DFT results

formula  symmetry  functional  formation energy from the elements [eV/atom]
Be2Ge3O8  No. 31  DFT (r2SCAN)  -2.13
Al2Ge2O7  No. 15  hybrid DFT (HSE06)  -2.36
NiGe3P4  No. 121  DFT (r2SCAN)  -0.17
Ca2Al3C4  No. 166  DFT (r2SCAN)  -0.29
Hf2In8C  R-3m  DFT (r2SCAN)  -0.27
Tc7Ni  P-6m2  DFT (r2SCAN)  -0.02
PtIr2TeSe5  No. 62  DFT (r2SCAN)  -0.40
HfZrN  Cmmm  DFT (r2SCAN)  -1.36